First-principles data

tetragonal FrRbHgF4 in I4mm | HSE06 | computed E_gap 3.68 eV
orthorhombic CoVTe4 in Pmn2_1 | HSE06 | computed E_gap 0.00 eV
Ba7Sn3O2 in Cmmm | HSE06 | computed E_gap 0.00 eV
triclinic C6H18Cl3InO3S3 in P-1 | HSE06 | computed E_gap 5.55 eV
tetragonal YbCmV2O8 in I-4m2 | HSE06 | computed E_gap 3.98 eV
rhombohedral Li2AgAlF6 in R3 | HSE06 | computed E_gap 5.38 eV
tetragonal CaInSb in I4/mmm | r2SCAN+rVV10 | computed E_gap 0.00 eV
Cu2PdTe6 in P-31m | HSE06 | computed E_gap 0.00 eV
cubic RbCeRuH6 in F-43m | HSE06 | computed E_gap 3.19 eV
rhombohedral Co3IrSb12 in R-3 | HSE06 | computed E_gap 0.53 eV
HgMn4Cl8 in C2/m | HSE06 | computed E_gap 2.83 eV
Ba2NF in Fd-3m | HSE06 | computed E_gap 1.74 eV
Pd5AuZn4 in P4/mmm | r2SCAN | computed E_gap 0.00 eV
orthorhombic VPN3 in Amm2 | HSE06 | computed E_gap 0.76 eV
orthorhombic Sr3CrN4 in Pbca | HSE06 | computed E_gap 2.56 eV
trigonal CsHgRuCl6 in P312 | HSE06 | computed E_gap 1.90 eV
orthorhombic Mo2Co6P3 in Pmmn | r2SCAN | computed E_gap 0.00 eV
monoclinic LiCa2Fe2N3 in C2/c | HSE06 | computed E_gap 1.44 eV
Zr2Br3Cl3 in P-62m | HSE06 | computed E_gap 1.03 eV
tetragonal HgO | HSE06 | computed E_gap 0.00 eV [experimental value: HgO (montroydite, Pnma): band gap = 1.9 eV]
CeAu4Zn2 in I4/mmm | r2SCAN | computed E_gap 0.00 eV
CuOsO4 in P2/c | HSE06 | computed E_gap 0.06 eV
FrGa3 in I-4m2 | HSE06 | computed E_gap 0.37 eV
tetragonal V3CrMn4 in P4/mmm | r2SCAN | computed E_gap 0.00 eV